First-principles data

Q: What does r²SCAN+rVV10 give for CuSn₄S₈ (No. 216)?
A: The Wulff shape elongation is 1, the equilibrium morphology flatness is 1, the largest {hkl} Wulff area fraction is 100 %, the average surface energy γ_avg of the Wulff particle is 0.213 J m-2, the ΔE_f (5 nm particle) is -0.447 eV per atom and the ECS sphericity is 0.85.

Q: What does DFT-r2SCAN give for ordered Ta₀.₂Nb₀.₈C (No. 71)?
A: The Wulff shape elongation is 1, the equilibrium morphology flatness is 1.01, the average surface energy γ_avg of the Wulff particle is 1.598 J m-2, the ΔE_f (5 nm particle) is -0.482 eV per atom and the ECS sphericity is 0.81.

Q: What does r²SCAN+U give for alpha-Gd₂Mo₃O₁₂?
A: The Wulff shape elongation is 1.331, the equilibrium morphology flatness is 1.13, the largest {hkl} Wulff area fraction is 36 %, the average surface energy γ_avg of the Wulff particle is 0.56 J m-2, the ΔE_f (5 nm particle) is -2.541 eV per atom and the ECS sphericity is 0.91.

Q: What does DFT-r2SCAN give for Ba₂Pt₃ (No. 64)?
A: The Wulff shape elongation is 1, the equilibrium morphology flatness is 1.38, the largest {hkl} Wulff area fraction is 20 %, the average surface energy γ_avg of the Wulff particle is 0.79 J m-2, the ΔE_f (5 nm particle) is -0.745 eV per atom and the ECS sphericity is 0.95.

Q: What does DFT-r2SCAN give for ZrNbN2 (P4/mmm)?
A: The Wulff shape elongation is 1.09, the equilibrium morphology flatness is 1, the average surface energy γ_avg of the Wulff particle is 1.41 J m-2, the ΔE_f (5 nm particle) is -1.361 eV per atom and the A({001})/A_total from the Wulff construction is 31.5 %.

Task: estimate the DFT-r2SCAN result for zabuyelite (Li₂CO₃).
Answer: Wulff shape elongation 1.23, equilibrium morphology flatness 2.02, largest {hkl} Wulff area fraction 45 %, average surface energy γ_avg of the Wulff particle 0.416 J m-2, ΔE_f (5 nm particle) -1.986 eV per atom and ECS sphericity 0.80

Q: What does DFT-r2SCAN give for ScMn₂Al₅ (No. 139)?
A: The Wulff shape elongation is 1, the equilibrium morphology flatness is 1.04, the average surface energy γ_avg of the Wulff particle is 1.56 J m-2 and the ΔE_f (5 nm particle) is -0.195 eV per atom.

Q: What does r²SCAN+rVV10 give for La₆Ge₂AsTe₃ (No. 12)?
A: The Wulff shape elongation is 1.01, the equilibrium morphology flatness is 1.001, the average surface energy γ_avg of the Wulff particle is 0.72 J m-2, the ΔE_f (5 nm particle) is -1.432 eV per atom and the ECS sphericity is 0.81.

Task: estimate the DFT-r2SCAN result for Hf5CuSb3 (P63/mcm).
Answer: Wulff shape elongation 1.18, equilibrium morphology flatness 1, largest {hkl} Wulff area fraction 56 %, average surface energy γ_avg of the Wulff particle 1.329 J m-2, ΔE_f (5 nm particle) -0.331 eV per atom and ECS sphericity 0.93

Q: What does r²SCAN+rVV10 give for ordered In₀.₈₇₅Al₀.₁₂₅Bi (No. 216)?
A: The Wulff shape elongation is 1, the equilibrium morphology flatness is 1, the largest {hkl} Wulff area fraction is 88 %, the average surface energy γ_avg of the Wulff particle is 0.447 J m-2, the ΔE_f (5 nm particle) is 0.107 eV per atom and the ECS sphericity is 0.93.

Task: estimate the r²SCAN+U result for Sr₅Cu₂O₈ (No. 139).
Answer: Wulff shape elongation 1, equilibrium morphology flatness 1.278, largest {hkl} Wulff area fraction 54 %, average surface energy γ_avg of the Wulff particle 0.98 J m-2, ΔE_f (5 nm particle) -2.188 eV per atom and ECS sphericity 0.93

Q: What does r²SCAN+rVV10 give for KAgO (No. 139)?
A: The Wulff shape elongation is 1.03, the equilibrium morphology flatness is 1, the largest {hkl} Wulff area fraction is 65 %, the average surface energy γ_avg of the Wulff particle is 0.39 J m-2, the ΔE_f (5 nm particle) is -0.810 eV per atom and the ECS sphericity is 0.828.

Q: What does DFT-r2SCAN give for CuAl2-type FeSn₂?
A: The Wulff shape elongation is 1, the equilibrium morphology flatness is 1.13, the average surface energy γ_avg of the Wulff particle is 0.771 J m-2, the ΔE_f (5 nm particle) is 0.245 eV per atom and the ECS sphericity is 0.92.

Task: estimate the r²SCAN+rVV10 result for HgSn(BO₃)₂ (No. 148).
Answer: Wulff shape elongation 1, equilibrium morphology flatness 1.138, largest {hkl} Wulff area fraction 58 %, average surface energy γ_avg of the Wulff particle 0.97 J m-2, ΔE_f (5 nm particle) -1.897 eV per atom and ECS sphericity 0.91

Q: What does DFT-r2SCAN give for Rb₃(O₂)₂F (No. 71)?
A: The Wulff shape elongation is 1.064, the equilibrium morphology flatness is 1.07, the average surface energy γ_avg of the Wulff particle is 0.14 J m-2 and the ΔE_f (5 nm particle) is -1.366 eV per atom.

Task: estimate the DFT-r2SCAN result for SrYNi2P2 (P63/mmc).
Answer: Wulff shape elongation 1.01, equilibrium morphology flatness 1, largest {hkl} Wulff area fraction 43 %, average surface energy γ_avg of the Wulff particle 1.28 J m-2, ΔE_f (5 nm particle) -0.971 eV per atom and ECS sphericity 0.94